{"formula": "Pt3BaP", "sg": "P4mm, no. 99", "case": "on the lattice of SrPt3P", "xc": "OFR2", "theoretical bandgap [eV]": 0.00}